Computed values

With TASK on r2SCAN geometries, we obtain for MgZnO2 (Pmc2₁) with 3.12% In on the Mg site, 6.6×10²⁰ In atoms/cm³ (chemically ordered alloy, periodic neutral impurities, r2SCAN lattice of the undoped host, spin-orbit coupling neglected) (remark: the same calculation in HSE06 missed its lab check; the mass is rough, as the band is strongly mixed) an optical effective mass of the conduction electrons of 0.517 m_0 and an unscreened plasma energy ħω_p of 1.33 eV.

Calculations on CdTe (space group F-43m) doped with 4.5×10²⁰ cm⁻³ Br occupying 3.12% of the Te sublattice (periodic impurity array (q = 0), undoped r2SCAN+rVV10 latt. params., w/o SOC) with HSE06 on r2SCAN geometries (remark: this method missed its lab check; the sampled k-points may miss some valleys) yield an optical effective mass of the conduction electrons of 0.352 m_0 and an unscreened plasma energy ħω_p of 1.33 eV.

With LAK on r2SCAN geometries, we obtain for cubic ZnS (F-43m) with Br on 3.12% of the S sites (8.0×10²⁰ cm⁻³) (periodic array of neutral dopants, at the undoped r2SCAN lattice, no spin-orbit coupling) (remark: the same calculation in HSE06 missed its lab check; the sampled k-points may miss some valleys) an optical effective mass of the conduction electrons of 0.468 m_0 and an unscreened plasma energy ħω_p of 1.53 eV.